{"compound": "Co(NO)(OH₂)⁺ + CO + 2e⁻ channel in electron ionization of gas-phase Co(CO)(NO)(OH₂)", "method": "B2GP-PLYP-D3(BJ)//ωB97X-D3(BJ)", "remark": "not checked against measurements; a ground state's spin is unsure", "thermodynamic threshold (T = 0 K) [eV]": 7.95}
{"compound": "HCHO adsorbed on silanol-terminated α-cristobalite SiO₂(101), 4.9 single (non-geminal) silanols per nm²", "system": "coverage 0.61 per nm², intact", "method": "r²SCAN+rVV10", "remark": "at best metastable, as a reacted form is lower in r2SCAN+rVV10", "total Bader charge summed over the adsorbate atoms, net of nuclear charge [e]": 0.02, "E_vac(after adsorption) − E_vac(before adsorption) [eV]": -0.26}
{"compound": "surface-hydroxylated m-ZrO₂(1̄11) (4.5 OH_br/nm²)", "system": "C atom (bonded to 2 H, O and C) of intact adsorbed EtOH, coverage 0.75 per nm²", "method": "PBEsol ΔSCF on r²SCAN+rVV10 geometries", "remark": "not checked against measurements; a bond of the surface opens", "core-level C 1s binding-energy shift (relative to C bonded to 2 H, O and C in gaseous EtOH) [eV]": -1.17}
{"compound": "CHCO* → CH* + CO* on Mo(321)", "method": "rev-vdW-DF2", "remark": "not checked against measurements", "reaction energy relative to isolated adsorbed species, without coadsorbate interactions [eV]": -0.01}
{"compound": "alpha-GaN", "system": "complex formed by a substitutional O impurity at the N site and F in an interstitial position, charge +1, spin 1/2, about C1 symmetry, nucleus: Ga with 4 N at 1.94 Å, 1.94 Å from the atom with the most spin", "method": "DD-PBE0 on HSE06 geometries", "remark": "this charge is never the stable one; the isotropic part lacks core polarization", "⁶⁹Ga isotropic hyperfine coupling [MHz]": -77.8, "dipolar hyperfine coupling T(⁶⁹Ga) (A∥ = A_iso + 2T) [MHz]": -1.78}
{"compound": "HCHO precursor or reactant on an unpassivated cubic TaN (100) surface, distorted", "system": "coverage 0.65 per nm², intact", "method": "vdW-DF2", "remark": "the same calculation in r2SCAN+rVV10 missed its lab check; the thin slab distorts; the surface is metastable, as it has a lower form", "adsorption energy, defined as E(adsorbate/surface) − E(surface) − E(free adsorbate) [eV]": -2.20}
{"compound": "fluorinated (1̄11) surface of monoclinic ZrO₂ with 18.0 F atoms per nm²", "system": "reaction ZrH2* + F* + H2(g) → ZrH3* + HF(g) at a top Zr atom (originally bonded to already come out onto the surface, 6.4 Å from its site, and has 6 F), in a rebuilt form of the surface, 1.33 nm² cell", "method": "rev-vdW-DF2//r²SCAN+rVV10", "remark": "not checked against measurements; includes a rearrangement of the surface; the surface has many rebuilt forms, and lower ones may exist; the surface is metastable, as it has a lower form", "reaction energy of the ligand's uptake [eV]": 1.62}
{"compound": "F/a-Al₂O₃ at 7.2 F atoms nm⁻²", "system": "intact adsorbed trisilylamine, coverage 0.90 per nm²", "method": "r²SCAN on r²SCAN+rVV10 geometries", "remark": "one small patch, and a learned potential made the glass; the surface is metastable, as it has a lower form", "vacuum-level shift upon adsorption (vs. the adsorbate-free surface) [eV]": -0.99}
{"compound": "SiClF₂* → SiF₂* + Cl* on C49 TiSi₂(021) (Si-terminated, a < c < b setting)", "method": "rev-vdW-DF2", "remark": "this method missed its lab check; no saddle was found on the path", "energy barrier of the proposed pathway from the adsorbed reactant [eV]": 0.35}
{"compound": "Cl atom transfer from adsorbed SiClCH₃ to the Si-terminated NbSi₂(101̄2) surface, leaving SiCH₃*", "method": "r²SCAN+rVV10//rev-vdW-DF2", "remark": "not checked against measurements", "reaction energy relative to isolated adsorbed species, without coadsorbate interactions [eV]": -0.88}
{"compound": "reaction Ni(dmap)* → Ni(CH3N(CH3)CH2C(CH3)O)* + H* on Ni/Si-terminated NiSi(010) (axes b < a < c)", "system": "dmap: 1-dimethylamino-2-propoxide", "method": "harmonic transition-state theory on r²SCAN+rVV10//rev-vdW-DF2", "remark": "the same calculation in rev-vdW-DF2 missed its lab check on barriers; the barrier may be too low, as DFT didn't follow the whole path", "log10 of the forward rate constant in s⁻¹ at 200 °C": -2.2, "log10 of the forward rate constant in s⁻¹ at 300 °C": 0.5, "log10 of the forward rate constant in s⁻¹ at 400 °C": 2.4, "base-10 logarithm of the per-site reverse rate constant in s⁻¹ at 300 °C and unit coverages": 0.6}
{"compound": "gaseous OtBu", "system": "name: tert-butoxyl radical", "method": "ωB97M-V//ωB97X-D3(BJ)", "O 2p character of the orbital vacated on vertical ionization [%]": 74, "C 2p character of the orbital vacated on vertical ionization [%]": 19, "RMS radius of the orbital vacated by vertical ionization [Å]": 1.4}
{"compound": "gaseous SiPh(OMe)2⁺", "system": "singlet, cation of: dimethoxo(phenyl)silicon", "method": "ωB97X-D3(BJ)", "zero-point energy correction [eV]": 4.880}
{"compound": "(Ca, Ti) co-doped layered hexagonal AlN with 16.7% Ca and 16.7% Ti on the cation sites, layers held flat", "system": "stress-free, one quasi-random Al32Ca8Ti8N48 cell", "method": "r²SCAN+rVV10", "remark": "not checked against measurements", "lattice parameter a [Å]": 3.430, "lattice constant c [Å]": 4.313}
{"compound": "GaInZnO₄", "space_group": "R3m", "system": "substitutional vanadium impurity at the Ga site", "method": "r2SCAN", "number of unpaired spins in charge state +2": 0.0, "number of unpaired spins in charge state +1": 1, "number of unpaired spins in charge state 0": 2, "on-site magnetic moment of V in the +1 charge state, integrated over the PAW sphere [Bohr magnetons]": 0.97, "on-site magnetic moment of V in the 0 charge state, integrated over the PAW sphere [Bohr magnetons]": 1.81}
{"compound": "gas-phase ligand exchange MoH2Cp2 + Zn(C2H5)2 → MoH(C2H5)Cp2 + ZnH(C2H5)", "method": "transition-state theory with Eckart tunneling on PW6B95-D3(BJ)//ωB97X-D3(BJ)", "remark": "not checked against measurements; part of the path wasn't followed, so the barrier may be higher", "log10 of the high-pressure-limit rate constant (cm³ molecule⁻¹ s⁻¹) at 100 °C": -37.0, "log10 of the high-pressure-limit rate constant (cm³ molecule⁻¹ s⁻¹) at 200 °C": -32.6, "log10 of the high-pressure-limit rate constant (cm³ molecule⁻¹ s⁻¹) at 300 °C": -29.7, "log10 of the high-pressure-limit rate constant (cm³ molecule⁻¹ s⁻¹) at 400 °C": -27.6}
{"compound": "layered hexagonal ZnO alloyed with Mg (66.7% of the cation sublattice), flat layers imposed", "system": "clamped to the wurtzite phase's (0001) plane at 0% biaxial strain, one quasi-random Mg32Zn16O48 cell", "method": "PBEsol", "remark": "not checked against measurements", "lattice parameter a [Å]": 3.267, "lattice constant c [Å]": 4.530}
{"compound": "[BiCl₄(H₂O)₂]⁻ in aqueous solution", "system": "octahedral, singlet", "method": "B3LYP-D4/C-PCM with 12 explicit outer waters", "⟨d(Bi–Cl)⟩ [Å]": 2.751, "⟨r(Bi–OH2)⟩ [Å]": 2.491, "count of donated hydrogen bonds to outer-sphere water": 4, "number of H-bonds accepted from outer-shell waters": 10}
{"compound": "gas-phase reaction CH3NH2 → CH2NH + H2", "method": "rev-vdW-DF2//PBE0-D3(BJ)", "remark": "the same calculation in ωB97M-V missed its lab check on main-group barriers", "ΔH‡(298 K), single step [kJ/mol]": 391.2}
{"compound": "β-Si3N4(0001) with 6.0 NH2 and 6.0 NH per nm²", "system": "band of the N-H stretch of hydrogen-bonded NH bonded to two Si (one mode per cell) at the reacting site after the step N-H* + SiMe3(NMe2) → N-SiMe2(NMe2)* + CH4, 1.5 nm² cell", "method": "PBEsol", "remark": "the product may have lower forms", "mean length of the bonds involved in the stretch [Å]": 1.042}
{"compound": "β-Ga₂O₃", "system": "substitutional Zn impurity at the Ga site, tetrahedral Ga site, charge -1, no free-carrier scattering, 1e20 defects/cm³", "method": "HSE06 (partly with r²SCAN force constants) + T-matrix and Boltzmann transport", "remark": "the same calculation in r2SCAN missed its lab check on dopants that give free carriers; the defect's scattering is probably a little low", "mean defect scattering rate of 1.5 THz phonons [ns⁻¹]": 0.37, "mean defect scattering rate of 2 THz phonons [ns⁻¹]": 1.6, "mean defect scattering rate of 3 THz phonons [ns⁻¹]": 8.9, "mean defect scattering rate of 4 THz phonons [ns⁻¹]": 27, "mean defect scattering rate of 6 THz phonons [ns⁻¹]": 45}
{"compound": "amorphous WO₃ with an OH density of 4.1 nm⁻², as a model of native W oxide", "system": "reaction O-H* + Hf(MeCp)2Me(OMe) → O-Hf(MeCp)2(OMe)* + CH4 (Hf(MeCp)2Me(OMe) = methoxo(methyl)bis(methylcyclopentadienyl)hafnium), 1.46 nm² cell", "method": "r²SCAN+rVV10", "remark": "this method missed its lab check on barriers; an approximate top, which may be no true saddle; one patch of a glass that a learned potential made", "activation energy from the adsorbed state [eV]": 0.62, "transition-state energy relative to the separated reactants [eV]": -0.79}
{"compound": "stack of SiO2 on Si0.75Ge0.25(001) strained to Si", "system": "interface 1", "method": "HISS", "remark": "one small model of the interface; the alloy is an ordered stand-in; the same calculation in HSE06 missed its lab check", "VBO (VBM of Si₀.₇₅Ge₀.₂₅ minus VBM of amorphous SiO₂) [eV]": 4.27, "conduction band minimum of amorphous SiO₂ relative to the Si₀.₇₅Ge₀.₂₅ conduction band minimum [eV]": 3.10}
{"compound": "splitting of chemisorbed Hf(CH₃NCH₂) into a hafnium adatom and adsorbed CH₃NCH₂ on HfN(100) with a mixed hafnium/nitrogen termination", "method": "RPBE//rev-vdW-DF2", "remark": "this method puts whole depositions too far uphill; the program warned about an electronic state", "reaction energy relative to isolated adsorbed species, without coadsorbate interactions [eV]": 0.92}